formula  symmetry  system  theory  remark  result
Hf₂ZrC₂  R3̄m  point defect B_{C}, 1 out of 14  r2SCAN-L  -  D(E) averaged from about 0.4 eV below to about 0.4 eV above E_F 0.493 states/eV per atom
MnCo₂Al  P4/mmm  point defect Si_{Al}, 1 out of 8  DFT (r2SCAN)  -  substitution energy E_sub -0.54 eV
ScHfIr₂  Immm  -  r2SCAN+SOC  -  average volume per atom 17.0 Å^3/atom
Na₂Cu₂ZrS₄  C2/m  -  mBEEF  doubtful: it includes the strain energy of another functional's geometry  formation enthalpy -1.16 eV/atom
L12 VCo₃  -  point defect As_{Co}, 1 out of 24  r2SCAN+rVV10  -  D(E) averaged from about 0.4 eV below to about 0.4 eV above E_F 0.753 states/eV per atom
Hf₃Ga₃Al₄Tl₂  F222  -  DFT (r2SCAN)  -  formation enthalpy -0.24 eV/atom
Cd3ZnS2Se2  Amm2  neutral Cd vacancy (next to 4 S and 2 Se), 32-atom cell, from the pure elements  DFT (LDA)  doubtful: it includes the strain energy of another functional's geometry  energy of formation 2.68 eV
Sr₂LaNbN₄  Pmn2₁  -  r2SCANh  -  theoretical largest E_g near the Fermi energy 2.704 eV; theoretical energy gap between occupied and unoccupied states 2.704 eV
IrAl₂  P31m  point defect Zn_{Al} (13-fold site), 1 out of 36  r2SCAN+D3(BJ)+SOC  -  D(E) averaged from about 0.4 eV below to about 0.4 eV above E_F 0.246 states/eV per atom
ScTe  P63/mmc  Sn substituting for Sc, 25% Sn  r2SCAN+SOC  -  D(E) averaged from about 0.4 eV below to about 0.4 eV above E_F 0.611 states/eV per atom
Pd2Si  P-62m  Mn substituting for Si (site 1 of 2), 16.7% Mn  r2SCAN+SOC  -  D(E) averaged from about 0.4 eV below to about 0.4 eV above E_F 0.309 states/eV per atom; cell spin magnetic moment 4.773 μ_B; largest on-site spin moment 4.192 μ_B; magnitude of the largest atomic orbital magnetic moment 0.005 μ_B
Ru₄Ir  P6̄m2  -  vdW-DF-cx  -  D(E) averaged from about 0.4 eV below to about 0.4 eV above E_F 0.841 states/eV per atom
Fe4RhPt  F-43m  neutral Fe-on-Pt antisite, 24-atom cell, from the pure elements  DFT (r2SCAN)  -  energy of formation 0.98 eV
rock-salt neptunium monotelluride  -  point defect Y_{Np}, 1 out of 16  DFT (r2SCAN)  -  D(E) averaged from about 0.4 eV below to about 0.4 eV above E_F 0.954 states/eV per atom; near-E_F spin polarization 54.20 %; cell spin magnetic moment 65.97 μ_B; largest on-site spin moment 4.188 μ_B
YRhAu2  I4/mmm  neutral Au-on-Rh antisite, 36-atom cell  DFT (r2SCAN)  -  average outward displacement of the defect's nearest neighbors 0.043 Å; largest displacement magnitude among host-lattice atoms 0.101 Å
cobalt indate  Fd3̄m  -  DFT-PBEsol  -  D(E) averaged from about 0.4 eV below to about 0.4 eV above E_F 0.325 states/eV per atom; near-E_F spin polarization -97.40 %; largest on-site spin moment 2.472 μ_B
Gd3CuO6  P-1  (110) surface, 8.8 Å film  DFT (r2SCAN)  doubtful: the cells may differ in a second way, such as a distortion that only some of them made, so their differences needn't come from the stated change  CBM depth below vacuum 4.93 eV
Hf₃S₃Se₂Te  -  point defect S_{Se}⁰ in a sheet, supercell of 36 atoms  DFT (r2SCAN)  -  theoretical largest E_g near the Fermi energy 0.979 eV; theoretical energy gap between occupied and unoccupied states 0.979 eV
(110)-oriented CaMgYZn surface  P4mm  film 5.0 angstroms in thickness  DFT (LDA)  -  vacuum work function 3.19 eV
Al₂Ti₂GeO₉  C2/m  point defect S_{O} (site 3 of 7), 1 out of 18  DFT (r2SCAN)  -  substitution energy E_sub 3.01 eV
CaNiAgGe  P4/nmm  -  DFT (r2SCAN)  -  formation enthalpy -0.36 eV/atom
ZnGa₄Al₅  P1̄  point defect Sn_{Ga} (site 2 of 2), 1 out of 20  DFT (r2SCAN)  -  substitution energy E_sub 0.75 eV
β1-Cu3Al  #225  Bi atom occupying an Al lattice site, 12.5% Bi substitution  DFT (r2SCAN)  -  D(E) averaged from about 0.4 eV below to about 0.4 eV above E_F 0.268 states/eV per atom
(001)-oriented Ni₃In₄ surface  C2/m  film 14.7 angstroms in thickness  MACE-MPA-0 (machine-learned potential)  -  γ_surf 0.89 J m-2